Calculated properties

LaCeCu$_2$O$_2$Te$_2$ (Pm, No. 6) / r²SCAN / 5s orbital population per Te atom (occupied states): 1.7 / normalized first moment of the occupied Te 5s projected density of states about the VBM: -12.26 eV / 5p orbital population per Te atom (occupied states): 4.7 / normalized first moment of the occupied Te 5p projected density of states about the VBM: -3.80 eV
LiH3As2O7 (C2/m), holes / HSE06 + SOC (remark: The holes are so heavy that they may hop rather than move in bands, which the calculation assumes) / thermopower at 600 K for a doping level of 1e+18 cm⁻³: 834 μV K⁻¹ / thermopower at 600 K for a doping level of 1e+19 cm⁻³: 636 μV K⁻¹ / thermopower at 600 K for a doping level of 1e+20 cm⁻³: 438 μV K⁻¹ / thermopower at 600 K for a doping level of 1e+21 cm⁻³: 246 μV K⁻¹
MnBe2 (P63/mmc) / r²SCAN + SOC / Mn orbital moment for magnetization along [120]: 0.007 μB / m$_{orb}$(Mn) for M ∥ a: 0.013 μB
yttrium nickel sulfide Y$_7$Ni$_2$S$_2$ (Imm2, No. 44) / r²SCAN / Ni quadrupolar asymmetry parameter η$_Q$: 0.49
AgCdInS3 (Cm) / GW (G0W0@r²SCAN) / computed direct gap E$_g$^dir: 1.50 eV / computed energy gap including spin-orbit interaction: 1.49 eV / computed SOC-corrected minimum direct gap: 1.49 eV
ordered Hf$_{0.5}$Ti$_{0.5}$O$_2$ (I4$_1$/a, No. 88), Hf-on-Ti antisite (Hf$_\text{Ti}$), growth conditions most conducive to defect formation / r²SCAN with HSE06 band edges / formation energy E$_f$ of the defect with charge 0 for a Fermi level at the top of the valence band: 0.18 eV
Zr2AuZn2 (C2/m), 197Au Mössbauer spectrum / r²SCAN / Au quadrupole splitting: 3.14 mm/s / Au-site V$_{zz}$: 29.5 ×10²¹ V/m² / Au quadrupolar asymmetry parameter η$_Q$: 0.12
barium dysprosium palladium oxide BaDy$_2$PdO$_5$ (P4/mbm, No. 127), K replacing Ba (K$_\text{Ba}$), growth conditions most conducive to defect formation / r²SCAN with HSE06 band edges (remark: further charges may be stable) / formation energy with the Fermi level at midgap: -0.35 eV
V-Fe-Al compound V$_3$Fe$_4$Al (Pmmm, No. 47) / r²SCAN / stiffness matrix element C$_{12}$: 42.9 GPa / stiffness matrix element C$_{13}$: 40.4 GPa / stiffness matrix element C$_{23}$: 28.8 GPa
ordered Ba$_{1.5}$Sr$_{1.5}$SbN (P6$_3$/mmc, No. 194), Mn replacing Sr (Mn$_\text{Sr}$) / r²SCAN+rVV10 with HSE06 band edges (remark: further charges may be stable) / (+2/+1) double donor level above the valence band: 0.13 eV / (+2/+1) double donor level below the conduction band: 1.21 eV / (+1/0) donor level above the valence band: 0.21 eV
La-Ir-Al compound LaIr$_2$Al$_{10}$ (Cmcm, No. 63) / r²SCAN / La quadrupolar asymmetry parameter η$_Q$: 0.23 / Ir-site V$_{zz}$: 5.19 ×10²¹ V/m² / Ir quadrupolar asymmetry parameter η$_Q$: 0.50
FePd5As (P4/mmm) / r²SCAN + SOC / magnetic anisotropy constant K: -0.22 MJ/m³ / E$_{MAE}$: -0.14 meV per magnetic atom
Tl2CdGeTe4 (I-42m) / r²SCAN+rVV10 / lattice vibrational free energy at 100 K: 3 meV/atom
Fe(O$_2$)F$_2$ (P-1, No. 2) / r²SCAN+U+rVV10 / max. atomic-sphere spin moment m$_s$: 3.47 μB
La2RhCuAu (P21/m), 197Au Mössbauer spectrum / r²SCAN / Au quadrupole splitting: -1.94 mm/s / Au-site V$_{zz}$: -17.0 ×10²¹ V/m² / Au quadrupolar asymmetry parameter η$_Q$: 0.70
Sm3Si6N11 (P4bm) / r²SCAN (remark: signs depend on the cell's orientation) / SHG coefficient d$_{33}$: -2.36 pm/V
bismuth manganese tungsten oxide BiMnWO$_6$ (Cc, No. 9) / r²SCAN+U / square root of the a-axis mean-square displacement of W at 298 K: 0.063 Å / √⟨u_b²⟩ of W at 298 K: 0.067 Å / u$_{rms}$,∥c(W, 298 K): 0.079 Å / square root of the a-axis mean-square displacement of O at 298 K: 0.088 Å / √⟨u_b²⟩ of O at 298 K: 0.089 Å / u$_{rms}$,∥c(O, 298 K): 0.097 Å
Ni-Sn compound Ni$_4$Sn (Imma, No. 74) / r²SCAN + SOC / magnetic anisotropy constant K: 0.18 MJ/m³ / E$_{MAE}$: 0.017 meV per magnetic atom / magnetocrystalline anisotropy field μ₀H_A: 1.5 T / magnetic hardness parameter: 1.59 / theoretical (BH)_max: 18 kJ/m³
Ni-Pt compound NiPt$_3$ (Pmmm, No. 47) / r²SCAN / Ni quadrupolar asymmetry parameter η$_Q$: 0.15
Bi(0001) on ThO2(110) (fluorite structure) / r²SCAN+rVV10 with HSE06 band edges / n-type barrier height: 3.34 eV
Y-Co-Ag compound Y$_4$CoAg$_3$ (P4/mmm, No. 123) / r²SCAN + SOC / magnetic anisotropy constant K: -0.050 MJ/m³ / E$_{MAE}$: -0.057 meV per magnetic atom
Cs3PtH5 (P4/mbm), holes / HSE06 + SOC / thermopower at 900 K for a doping level of 1e+21 cm⁻³: 84 μV K⁻¹
Fe-Rh-Al compound Fe$_3$RhAl$_4$ (P4/mmm, No. 123) / r²SCAN / orbital-resolved DOS at E$_F$ for Fe 3d (eV⁻¹ per Fe atom): 0.46 / orbital-resolved DOS at E$_F$ for Rh 4d (eV⁻¹ per Rh atom): 0.15 / orbital-resolved DOS at E$_F$ for Al 3p (eV⁻¹ per Al atom): 0.094
calcium manganese selenide CaMn$_4$Se$_8$ (R-3m, No. 166) / r²SCAN + SOC / m$_{orb}$(Ca) for M ∥ c: 0.001 μB / m$_{orb}$(Ca) for M ∥ a: 0.002 μB